{"formula": "Ge1 Na1 Ni2 O6", "sg": "Cmcm", "xc": "r2SCAN+rVV10", "remark": "the magnetic order is undecided", "maximum local moment m_max [μB]": 0.48, "net magnetization [T]": 0.00, "absolute value of the spin polarization at EF [%]": 0.0, "ferromagnetic stabilization energy relative to the lowest competing magnetic order [meV per magnetic atom]": 0.0}
{"formula": "Fe3 O8 Sr2 Y1", "sg": "P4/mmm", "xc": "r2SCAN+U", "maximum local moment m_max [μB]": 3.83, "net magnetization [T]": 0.00, "ferromagnetic stabilization energy relative to the lowest competing magnetic order [meV per magnetic atom]": -279}
{"formula": "Fe1 Nb1 O8 V2", "sg": "Imm2", "xc": "r2SCAN+U", "remark": "the magnetic order is undecided", "maximum local moment m_max [μB]": 3.97, "net magnetization [T]": 0.00, "ferromagnetic stabilization energy relative to the lowest competing magnetic order [meV per magnetic atom]": -19}
{"formula": "NaCuF5", "sg": "P21", "xc": "r2SCAN", "maximum local moment m_max [μB]": 0.50, "net magnetization [T]": 0.00, "ferromagnetic stabilization energy relative to the lowest competing magnetic order [meV per magnetic atom]": -8}